When TiNbSi4 (F222) is calculated with PET-OMat-S (machine-learned potential), the K0 is 157 GPa.

When Bi2Sb4As3Se3 (P-1) is calculated with HSE06, the calculated band gap is 0.00 eV.

We ran r²SCAN on In3LaPt (Fmm2, no. 42) and found that its density of states within about 0.4 eV of the Fermi energy is 0.465 states/eV per atom.

When MgP4Si2Zn (I-4, no. 82) is calculated with HSE06, the calculated min. direct gap is 2.036 eV.

When CSi5 (P3m1, no. 156) is calculated with HSE06, the volume is 16.7 A^3/atom.

When AlMg2Y3 (P4/mmm, no. 123) is calculated with SevenNet-l3i5 (machine-learned potential), the Hill shear modulus is 16.83 GPa, the Young's modulus E in the Hill approximation is 45.24 GPa, the C11 is 59.53 GPa, the C12 is 46.02 GPa, the C13 is 43.05 GPa and the C33 is 54.11 GPa.

When Ti2RhPt (P4/mmm) is calculated with MACE-MPA-0 (machine-learned potential), the volume is 15.3 A^3/atom.

When CaScZnGa (F-43m) is calculated with MACE-MPA-0 (machine-learned potential), the K0 is 53 GPa.